According to r²SCAN+D3(BJ), a neutral zinc vacancy (VZn) (site 2 of 5) in MgCd₂Zn₅O₈ (space group Pm, monoclinic) (32-atom cell) has a net μ_spin per cell of 1.972 μB and a max. atomic spin moment m_s of 0.352 μB. According to DFT (PBEsol), tin substituting for cobalt (SnCo) in B2 CoSi (1 in 16) (remark: doubtful: the cells may differ in a second way, such as a distortion that only some of them made, so their differences needn't come from the stated change) has an electronic density of states near the Fermi level (within about 0.4 eV) of 0.413 states/eV per atom, a net μ_spin per cell of 0.000 μB and a max. atomic spin moment m_s of 0.000 μB. At the TASK level, zirconium substituting for palladium (ZrPd) in pyrite-type PdSe₂ (1 in 8) shows an electronic density of states near the Fermi level (within about 0.4 eV) of 0.578 states/eV per atom. According to HSEsol, the (100) surface of NbSn₂ (space group I4/mmm, tetragonal) (7.3 Å film) (remark: doubtful: it includes the strain energy of another functional's geometry) has an E_surf of 1.63 J/m^2. At the HSE06 hybrid DFT level, the (10-10) surface of Mg3RuRh2Sn3 (space group P-62m) (19.5 Å film) (remark: doubtful: it includes the strain energy of another functional's geometry) shows an E_surf of 1.33 J/m^2. According to DFT (PBEsol), the (100) surface of W6Mo (space group I4/mmm) (6.3 Å film) has an electronic density of states near the Fermi level (within about 0.2 eV) of 1.241 states/eV per atom. At the MACE-MPA-0 (machine-learned potential) level, Sr₂La₃ScSn₂O₁₂ (space group R3, rhombohedral) shows a K_0 of 113 GPa. According to r2SCAN meta-GGA, strontium substituting for barium (SrBa) (next to 4 Ag and 3 Cu) in Ba₂AgCu (space group Pmc2₁, orthorhombic) (1 in 16) has an a-axis lattice constant of 4.755 angstrom, a cell parameter along the b axis of 6.572 angstrom, a c-axis lattice parameter of 8.688 angstrom, an average nearest-neighbor distance at the 7-coordinate dopant site of 3.430 angstrom and a change in average atomic volume of -0.690 %. According to PET-OMat-S (machine-learned potential), Ta₆RhPt₅ (space group Immm, orthorhombic) has a minimum optical phonon frequency ω_min at the Γ point (imaginary modes negative) of 87.54 1/cm. According to DFT-LDA, SrGe₂I₃Br₃ (space group Cm, monoclinic) has an average electron effective mass of 0.51 m₀. According to r2SCAN meta-GGA, rhenium substituting for silicon (ReSi) in C54 TiSi₂ (space group Fddd, orthorhombic) (1 in 24) has an electronic density of states near the Fermi level (within about 0.4 eV) of 0.380 states/eV per atom. At the vdW-DF level, the (001) surface of BiGaO3 (space group Pcca) (9.9 Å film) (remark: doubtful: it includes the strain energy of another functional's geometry) shows an E_surf of 1.33 J/m^2. According to r²SCAN+D4, a neutral boron vacancy (VB) in GaAl₂BAs₄ (space group Pmm2, orthorhombic) (64-atom cell) has a calculated max. energy gap near E_F of 0.913 eV and a calculated E_LUMO − E_HOMO of 0.000 eV. According to PET-MAD-S 1.6 (machine-learned potential), Y₄Au₅In (space group P4/mmm, tetragonal) has a K_0 of 74 GPa. At the DFT (PBEsol) level, bismuth substituting for tellurium (BiTe) in Zr₂N₂Te (space group P6₃/mmc, hexagonal) (1 in 6) shows an electronic density of states near the Fermi level (within about 0.4 eV) of 0.166 states/eV per atom. At the r2SCAN meta-GGA level, a neutral indium vacancy (VIn) (site 7 of 7) in In₇AsSb₆ (space group R3m, rhombohedral) (42-atom cell) shows a mean outward NN displacement Δr around the defect of -0.363 angstrom and a maximum host-atom displacement of 0.374 angstrom. At the r2SCAN meta-GGA level, a neutral N vacancy in TiMoCN (space group P3) (36-atom cell) shows an electronic density of states near the Fermi level (within about 0.4 eV) of 0.386 states/eV per atom. At the HISS level, Mg₂Zn₃S₅ (space group I4̄m2, tetragonal) shows a calculated band-gap energy of 4.19 eV. At the r2SCAN meta-GGA level, the (010) surface of Ba₃Ge₄ (space group Immm, orthorhombic) (10.0 Å film) shows an E_surf of 0.79 J/m^2. At the HSE06 hybrid DFT level, a neutral strontium vacancy (VSr) in Sr₂AlNbO₆ (space group I4/m, tetragonal) (40-atom cell) (remark: doubtful: a missing or small moment may come from starting with too little spin, or none) shows a calculated max. energy gap near E_F of 4.554 eV and a calculated E_LUMO − E_HOMO of 0.000 eV. According to DFT (PBEsol), Cs₅AuBr₄ (space group I4/mmm, tetragonal) has a heat of formation of -1.55 eV per atom. According to r2SCAN meta-GGA, cobalt substituting for ruthenium (CoRu) in YRuIn₃ (space group Pm3̄m, cubic) (1 in 6) has an a-axis lattice constant of 6.823 angstrom, an average nearest-neighbor distance at the 8-coordinate dopant site of 2.815 angstrom and a change in average atomic volume of -0.439 %. According to r2SCAN meta-GGA, a neutral indium self-interstitial (Inᵢ) in La₅InTe₄ (space group I4/m, tetragonal) (30-atom cell) has a maximum host-atom displacement of 0.364 angstrom. At the r2SCAN meta-GGA level, hafnium substituting for vanadium (Hf_V) in Ta₂VRu₅ (space group Pbam, orthorhombic) (1 in 4) shows an a-axis lattice constant of 5.368 angstrom, a cell parameter along the b axis of 10.38 angstrom, a c-axis lattice parameter of 4.249 angstrom, an average nearest-neighbor distance at the 8-coordinate dopant site of 2.660 angstrom and a change in average atomic volume of 1.415 %. According to HISS, the (101̄0) surface of La₃CSb (space group P6₃/mmc, hexagonal) (12.1 Å film) (remark: doubtful: it includes the strain energy of another functional's geometry) has an E_surf of 0.54 J/m^2. At the HSE06 hybrid DFT level, the (100) surface of Ag₅Cu₂ (space group C2/m, monoclinic) (14.2 Å film) (remark: doubtful) shows an E_vac − E_F of 4.13 eV. According to WC, a neutral gallium vacancy (VGa) in In₂GaP₃ (space group Pmn2₁, orthorhombic) (24-atom cell, from the pure elements) has an E_form of 3.35 eV. At the DFT (PBEsol) level, the (10-10) surface of Au2In6Sn (space group P-3m1) (16.1 Å film) shows an E_surf of 0.67 J/m^2. At the r²SCAN+SOC level, YPd₆Sb₄ (space group P6̄m2, hexagonal) shows an electronic density of states near the Fermi level (within about 0.4 eV) of 0.426 states/eV per atom. According to HSE06 hybrid DFT, a neutral platinum vacancy (VPt) in NbMo₅Pt₂ (space group P4̄m2, tetragonal) (32-atom cell, from the pure elements) (remark: doubtful: it includes the strain energy of another functional's geometry) has an E_form of 3.95 eV. According to MACE-MPA-0 (machine-learned potential), a neutral magnesium self-interstitial (Mgᵢ) in RbMgH₂F (space group P4/mmm, tetragonal) (40-atom cell, from the pure elements) has an E_form of 5.39 eV. At the SevenNet-0 (machine-learned potential) level, Gd₂Pd₄Si₃Ge (space group Amm2, orthorhombic) shows an isotropic aggregate V_S of 2.034 km/s and a Debye temperature derived from elastic moduli of 261.4 K.